Computed values

| compound | system | theory | remark | result |
|---|---|---|---|---|
| amorphous oxide with a metal composition of In:Ga:Zn = 1:3:6 | Zn atom (bonded to 4 O; 2.10 Å from the defect) at an O vacancy (charge +2; the missing O was bonded to 2 Ga and 2 Zn; nearest metals Zn at 2.1 Å, Ga at 2.5 Å, Zn at 2.5 Å, Ga at 3.3 Å and Ga at 3.3 Å) | LAK on r2SCAN geometries | such values missed their lab check; a learned potential made the glass; includes a lasting rearrangement of the glass; the sign means little, as η is near 1 | ⁶⁷Zn NQCC (C_Q) 23.9 MHz |
| amorphous Ga-Zn oxide (Ga:Zn = 1:5) | Zn atom (bonded to 4 O; 3.59 Å from the defect) at an O vacancy holding one H (charge +1; as H on metal; the missing O was bonded to 1 Ga and 2 Zn; nearest metals Ga at 1.7 Å, Zn at 1.9 Å, Zn at 2.1 Å, Ga at 3.2 Å and Zn at 3.2 Å) | r²SCAN | such values missed their lab check; a learned potential made the glass | ⁶⁷Zn NQCC (C_Q) 32.4 MHz; electric field gradient asymmetry parameter 0.27 |
| amorphous oxide with a metal composition of In:Ga:Zn = 1:1:2 | Zn atom (with a share of the trapped electrons; neighbours O at 1.93, 1.95 and 1.98 Å; nearest metal Ga at 2.47 Å; 1.49 Å from the defect) at an O vacancy (charge 0; the missing O was bonded to 2 Ga and 1 Zn; nearest metals Zn at 1.5 Å, Ga at 1.8 Å, Ga at 2.1 Å, Zn at 3.1 Å and Zn at 3.3 Å) | LAK on r2SCAN geometries | such values missed their lab check; a learned potential made the glass; includes a lasting rearrangement of the glass; the sign means little, as η is near 1 | ⁶⁷Zn NQCC (C_Q) 16.8 MHz; electric field gradient asymmetry parameter 0.81 |
| amorphous GaZnO_x (Ga/Zn = 1/1) | Zn atom (neighbours O at 1.87, 1.89 and 2.02 Å; nearest metal Zn at 2.65 Å; 2.58 Å from the defect) at interstitial H (charge +1; as a hydroxyl; nearest metals Zn at 2.2 Å, Ga at 2.3 Å, Zn at 2.4 Å, Zn at 2.6 Å and Ga at 2.6 Å) | HSE06 on r2SCAN geometries | such values missed their lab check; a learned potential made the glass | ⁶⁷Zn NQCC (C_Q) 47.4 MHz; electric field gradient asymmetry parameter 0.80 |
| amorphous InZnO_x (In/Zn = 1/2) | Zn atom (bonded to 4 O; 3.52 Å from the defect) at an O vacancy holding one H (charge -1; as H on metal; the missing O was bonded to 2 In and 2 Zn; nearest metals In at 1.9 Å, Zn at 2.1 Å, Zn at 2.1 Å, In at 2.2 Å and Zn at 3.5 Å) | r²SCAN | such values missed their lab check; a learned potential made the glass; it may ionize in a larger cell; metals trap two of the electrons, and in HSE06 such forms are almost never as stable as charge +1; the sign means little, as η is near 1 | ⁶⁷Zn NQCC (C_Q) 19.6 MHz; electric field gradient asymmetry parameter 0.95 |
| amorphous GaZnO_x (Ga/Zn = 1/2) | Zn atom (bonded to 5 O; 2.96 Å from the defect) at an O vacancy holding one H (charge -1; as H on metal; the missing O was bonded to 1 Ga and 2 Zn; nearest metals Zn at 1.5 Å, Ga at 1.6 Å, Zn at 1.9 Å, Ga at 3.2 Å and Zn at 3.2 Å) | r²SCAN | such values missed their lab check; a learned potential made the glass; metals trap two of the electrons, and in HSE06 such forms are almost never as stable as charge +1 | ⁶⁷Zn NQCC (C_Q) -16.3 MHz; electric field gradient asymmetry parameter 0.63 |
| amorphous InZnO_x (In/Zn = 1/3) | Zn atom (neighbours O at 1.93, 1.97, 2.06 and 2.09 Å; nearest metal Zn at 3.01 Å; 2.94 Å from the defect) at an O vacancy (charge +2; the missing O was bonded to 4 Zn; nearest metals Zn at 1.5 Å, Zn at 1.9 Å, Zn at 2.8 Å, Zn at 2.9 Å and Zn at 3.0 Å) | LAK on r2SCAN geometries | such values missed their lab check; a learned potential made the glass; includes a lasting rearrangement of the glass | ⁶⁷Zn NQCC (C_Q) 22.5 MHz; electric field gradient asymmetry parameter 0.64 |
| amorphous InZnO_x (In/Zn = 1/1) | Zn atom (bonded to 4 O; 3.73 Å from the defect) at an O vacancy (charge +2; the missing O was bonded to 1 In and 2 Zn; nearest metals Zn at 2.1 Å, Zn at 2.1 Å, In at 2.5 Å, In at 3.4 Å and Zn at 3.5 Å) | LAK on r2SCAN geometries | such values missed their lab check; a learned potential made the glass | ⁶⁷Zn NQCC (C_Q) 17.3 MHz |
| amorphous oxide with a metal composition of In:Ga:Zn = 2:3:1 | Zn atom (bonded to 4 O; 3.74 Å from the defect) at interstitial H (charge +1; as a hydroxyl; nearest metals Ga at 2.6 Å, Ga at 2.6 Å, In at 2.7 Å, Zn at 2.8 Å and Ga at 2.8 Å) | HSE06 on r2SCAN geometries | such values missed their lab check; a learned potential made the glass; includes a lasting rearrangement of the glass | ⁶⁷Zn NQCC (C_Q) 27.8 MHz |
| amorphous In-Zn oxide (In:Zn = 5:1) | Zn atom (bonded to 4 O at 1.89 to 2.09 Å), defect-free, quenched sample 7 | HSE06 on r2SCAN geometries | such values missed their lab check; a learned potential made the glass | ⁶⁷Zn NQCC (C_Q) 25.1 MHz |
| amorphous In-Zn oxide (In:Zn = 1:5) | Zn atom (bonded to 4 O; 2.83 Å from the defect) at interstitial H (charge +1; as a hydroxyl; nearest metals Zn at 2.4 Å, Zn at 2.4 Å, Zn at 2.5 Å, Zn at 2.8 Å and Zn at 2.8 Å) | r²SCAN | such values missed their lab check; a learned potential made the glass | ⁶⁷Zn NQCC (C_Q) 25.2 MHz; electric field gradient asymmetry parameter 0.69 |
| amorphous In-Zn oxide (In:Zn = 2:1) | Zn atom (bonded to 5 O; to 4 O without the defect; 2.52 Å from the defect) at interstitial H (charge +1; as a hydroxyl; nearest metals Zn at 2.4 Å, In at 2.5 Å, Zn at 2.5 Å, In at 2.9 Å and Zn at 3.1 Å) | LAK on r2SCAN geometries | such values missed their lab check; a learned potential made the glass | ⁶⁷Zn NQCC (C_Q) -26.5 MHz |
| amorphous In-Ga-Zn oxide (In:Ga:Zn = 2:1:3) | Zn atom (bonded to 3 O; to 4 O without the defect; 3.46 Å from the defect) at an O vacancy holding two H (charge +2; as one H on metal and a hydroxyl; the missing O was bonded to 2 In and 2 Zn; nearest metals In at 2.1 Å, In at 2.2 Å, Zn at 2.6 Å, Zn at 3.1 Å and Zn at 3.2 Å) | r²SCAN | such values missed their lab check; a learned potential made the glass | ⁶⁷Zn NQCC (C_Q) 50.4 MHz; electric field gradient asymmetry parameter 0.78 |
| amorphous oxide with a metal composition of In:Ga:Zn = 3:1:1 | Zn atom (bonded to 4 O at 1.92 to 1.97 Å), defect-free, quenched sample 5 | r²SCAN | such values missed their lab check; a learned potential made the glass; the sign means little, as η is near 1 | ⁶⁷Zn NQCC (C_Q) 7.8 MHz; electric field gradient asymmetry parameter 0.99 |
| amorphous oxide with a metal composition of In:Ga:Zn = 5:1:6 | Zn atom (bonded to 4 O and 1 H; to 5 O without the defect; 1.93 Å from the defect) at interstitial H (charge -1; as H on metal; nearest metals Zn at 1.7 Å, Zn at 1.9 Å, In at 2.3 Å, Zn at 2.5 Å and Zn at 3.1 Å) | r²SCAN | such values missed their lab check; a learned potential made the glass; usually not the lowest form at this charge; includes a lasting rearrangement of the glass | ⁶⁷Zn NQCC (C_Q) -34.0 MHz; electric field gradient asymmetry parameter 0.88 |
| amorphous GaZnO_x (Ga/Zn = 2/1) | Zn atom (bonded to 3 O; to 4 O without the defect; 2.09 Å from the defect) at an O vacancy with one H 3.4 Å away (charge +1; as H on metal; the missing O was bonded to 2 Ga and 1 Zn; the metals nearest to the vacant site are Ga at 1.7 Å, Ga at 2.0 Å, Zn at 2.1 Å, Ga at 3.3 Å and Zn at 3.4 Å) | LAK on r2SCAN geometries | such values missed their lab check; a learned potential made the glass | ⁶⁷Zn NQCC (C_Q) 53.4 MHz |
| amorphous oxide with a metal composition of In:Ga:Zn = 5:1:3 | Zn atom (bonded to 4 O; 2.37 Å from the defect) at an O vacancy (charge +2; the missing O was bonded to 2 In and 2 Zn; nearest metals In at 2.1 Å, Zn at 2.4 Å, In at 2.5 Å, Zn at 2.7 Å and Zn at 2.9 Å) | r²SCAN | such values missed their lab check; a learned potential made the glass; includes a lasting rearrangement of the glass | ⁶⁷Zn NQCC (C_Q) 28.7 MHz; electric field gradient asymmetry parameter 0.84 |
| amorphous In-Ga-Zn oxide (In:Ga:Zn = 2:1:2) | Zn atom (bonded to 4 O; 3.48 Å from the defect) at an O vacancy with one H 2.9 Å away (charge -1; as H on metal; the missing O was bonded to 2 Ga and 1 Zn; the metals nearest to the vacant site are In at 2.1 Å, In at 2.1 Å, Zn at 2.2 Å, Zn at 3.3 Å and Ga at 3.4 Å) | HSE06 on r2SCAN geometries | such values missed their lab check; a learned potential made the glass; it may ionize in a larger cell; metals trap two of the electrons, and in HSE06 such forms are almost never as stable as charge +1; includes a lasting rearrangement of the glass | ⁶⁷Zn NQCC (C_Q) 21.1 MHz |
| amorphous oxide with a metal composition of In:Ga:Zn = 4:1:1 | Zn atom (bonded to 4 O; 3.44 Å from the defect) at an O vacancy (charge 0; the missing O was bonded to 3 In; nearest metals In at 1.7 Å, In at 2.1 Å, In at 2.5 Å, In at 3.1 Å and In at 3.1 Å) | r²SCAN | such values missed their lab check; a learned potential made the glass; it may ionize in a larger cell | ⁶⁷Zn NQCC (C_Q) -23.5 MHz; electric field gradient asymmetry parameter 0.51 |
| amorphous oxide with a metal composition of In:Ga:Zn = 4:2:3 | Zn atom (bonded to 4 O; 2.72 Å from the defect) at an O vacancy (charge +2; the missing O was bonded to 1 In, 1 Ga and 1 Zn; nearest metals In at 2.3 Å, Zn at 2.7 Å, Zn at 2.7 Å, Ga at 3.2 Å and Ga at 3.4 Å) | HSE06 on r2SCAN geometries | such values missed their lab check; a learned potential made the glass; includes a lasting rearrangement of the glass | ⁶⁷Zn NQCC (C_Q) -40.5 MHz |
| reduced-density amorphous InGaZnO4 (ρ = 5.53 g cm⁻³) | Zn atom (bonded to 4 O; 3.34 Å from the defect) at an O vacancy holding one H (charge -1; as H on metal; the missing O was bonded to 1 Ga and 2 Zn; nearest metals Zn at 1.2 Å, Zn at 1.8 Å, Ga at 1.9 Å, Zn at 3.3 Å and Ga at 3.8 Å) | LAK on r2SCAN geometries | such values missed their lab check; a learned potential made the glass; it may ionize in a larger cell; metals trap two of the electrons, and in HSE06 such forms are almost never as stable as charge +1 | ⁶⁷Zn NQCC (C_Q) -28.3 MHz |
| amorphous oxide with a metal composition of In:Ga:Zn = 1:1:4 | Zn atom (bonded to 4 O; 3.94 Å from the defect) at an O vacancy (charge +2; the missing O was bonded to 1 Ga and 2 Zn; nearest metals Zn at 2.1 Å, Zn at 2.3 Å, Ga at 2.9 Å, Zn at 3.1 Å and Zn at 3.2 Å) | HSE06 on r2SCAN geometries | such values missed their lab check; a learned potential made the glass | ⁶⁷Zn NQCC (C_Q) -11.5 MHz |
| amorphous GaZnO_x (Ga/Zn = 5/1) | Zn atom (bonded to 4 O; 3.79 Å from the defect) at an O vacancy holding one H (charge +1; as H on metal; the missing O was bonded to 2 Ga and 1 Zn; nearest metals Ga at 1.8 Å, Ga at 2.2 Å, Zn at 2.4 Å, Ga at 2.9 Å and Ga at 3.1 Å) | r²SCAN | such values missed their lab check; a learned potential made the glass | ⁶⁷Zn NQCC (C_Q) -19.8 MHz; electric field gradient asymmetry parameter 0.05 |